compound, case, theory, remark, "O 1s binding energy shift in the initial-state approximation, relative to the O mean in the pristine film [eV]", defect-induced initial-state shift in the O 1s binding energy of the same atom [eV]
amorphous InGaZnO4 (cooled at 270 K/ps), "O atom (bonded to 3 Ga; 3.39 Å from the defect) at interstitial H (charge -1; as H on metal; nearest metals Zn at 1.7 Å, In at 1.9 Å, Ga at 2.9 Å, In at 3.1 Å and Ga at 3.5 Å)", r2SCAN, "not checked against measurements; a learned potential made the glass; usually not the lowest form at this charge; includes a lasting rearrangement of the glass; without the cell's charged background, about 0.2 eV higher per unit of positive charge; with the core hole its sign may differ", 0.65, 0.05